First-principles data

La₄CmN₅ (I4, No. 79) by DFT (r2SCAN) -> n-type DOS effective mass 0.34 m0, effective density of states for electrons at room temperature 4.9e+18 per cm³, spacing of the two lowest conduction bands in the spin channel of the CBM 1.09 eV, hole effective mass mh* 0.69 m0, valence band DOS mass 1.9 m0, hole effective density of states (Nv) at room temperature 6.6e+19 per cm³
La12ZrIn3 (P4/mmm) by DFT (r2SCAN) -> 5s orbital population per In atom (occupied states) 1.2, barycentre of the filled part of the In 5s band referenced to the Fermi energy -5.16 eV, 5p orbital population per In atom (occupied states) 2.1, barycentre of the filled part of the In 5p band referenced to the Fermi energy -1.20 eV
AgCdCl₆Sc (P3̄1c, No. 163) by hybrid DFT (HSE06) -> theoretical minimum direct band gap 4.37 eV, theoretical energy gap including spin-orbit interaction 4.31 eV
Ba₂MgSr₂ (I4/mmm, No. 139) by DFT (r2SCAN) -> ρλ along the worst axis 63.2 ×10⁻¹⁶ Ω m², spin polarization of the current -6 %
LiMgPdSn (F-43m) by DFT (r2SCAN) -> density of states at the Fermi level 0.26 per eV per atom
Cl₆KPaTl (P3̄1c, No. 163) by r2SCAN+rVV10 -> theoretical minimum direct band gap 1.31 eV, theoretical energy gap including spin-orbit interaction 1.00 eV
FNaO₄VY (C2/m, No. 12) by DFT (r2SCAN) -> electron effective mass 1.90 m0
Ag2Cu(SeO3)2 (C2/m) by r2SCAN+rVV10 -> hole effective mass along the b axis 2.4 m0, hole effective mass at 18 degrees from the crystallographic a direction 37 m0
Be₄FeSi (F4̄3m, No. 216) by DFT (r2SCAN) -> energy above the hull (EAH) 0.0 meV atom⁻¹, cohesion energy 4.25 eV per atom, density 4.06 g/cm3
Ba₁₂P₂Sb₅ (C2/m, No. 12) by r2SCAN+rVV10 -> mean Bader basin volume V_Bader of Ba 37.9 Å3, mean Bader basin volume V_Bader of Sb 69.8 Å3, mean Bader basin volume V_Bader of P 45.0 Å3
CaAu3Ge2 (C2/m) by DFT (r2SCAN) -> average Bader charge of Ca 1.44 e, average Bader charge of Au -0.57 e, average Bader charge of Ge 0.14 e
Pd₈Sb₂Te (C2/m, No. 12) by DFT (r2SCAN) -> absorptive part of the interband relative permittivity at 3 eV 11, absorptive part of the interband relative permittivity at 5 eV 6.4
AgBaBi₂Mg (I4̄m2, No. 119) by r2SCAN+rVV10 -> Ag–Bi nearest-neighbor distance 2.93 Å, Mg–Bi nearest-neighbor distance 2.93 Å, Ba–Bi nearest-neighbor distance 3.71 Å
köttigite (Zn₃(AsO₄)₂·8H₂O) by r2SCAN+rVV10 shifted to the HSE06 gap -> photon energy hν at the 1 per micron onset of direct absorption 6.10 eV, theoretical absorption edge offset above Eg 0.68 eV, photon energy hν at the 10 per micron onset of direct absorption 6.86 eV, linear absorption coefficient (direct transitions, 589 nm) 0.00 per μm, ideal solar conversion efficiency of a 0.5 micron thick PV cell without phonon-assisted absorption 0.0 %
Ge₂PdSiSr (I4mm, No. 107) by DFT (r2SCAN) -> ρλ along the worst axis 18.5 ×10⁻¹⁶ Ω m²
Ba3MgW2O9 (C2) by r2SCAN+U shifted to the HSE06 gap -> theoretical absorption edge offset above Eg 0.76 eV, photon energy hν at the 10 per micron onset of direct absorption 1.67 eV, linear absorption coefficient (direct transitions, 589 nm) 0.31 per μm, ideal solar conversion efficiency of a 0.5 micron thick PV cell without phonon-assisted absorption 11.9 %